DFT results

optB88-vdW//rev-vdW-DF2 gives the reaction Ru(cymene)(chd)* → Ru(chd)* + cymene* on Ru(10-15) precovered with 5.9 NH per nm² (1.69 nm² cell, chd: 1,3-cyclohexadiene, cymene: p-cymene) (remark: the same calculation in rev-vdW-DF2 missed its lab check on clean surfaces' barriers; the barrier may be far too high, as the path may not begin at the reactant's lowest pose; the layer rearranges into a higher form than its reference, and a lower one may exist; the search may have missed a lower arrangement of the layer; the clean surface was searched harder than the layer) a transition-state destabilization relative to the clean surface, both energies referenced to the gas (positive = less stable) of 3.58 eV.